When the Sr–Lu complex (Sr(Hf)–Lu(Hf)) in monoclinic hafnium oxide is calculated with HSE06, the net spin magnetic moment m_s at defect charge -3 is 0 Bohr magnetons.